Calculated properties

IrPd3 (space group Pm-3m) | DFT-PBE | E_VRH: 220.1 GPa | ν_VRH: 0.326 | aggregate compressional wave velocity VP: 4.766 km s⁻¹ | polycrystalline shear wave velocity: 2.421 km s⁻¹ | Debye temperature from elastic constants: 327.5 K
In2AsP (space group P-4m2) | PBE+D3(BJ) (remark: doubtful) | E_VRH: 72.58 GPa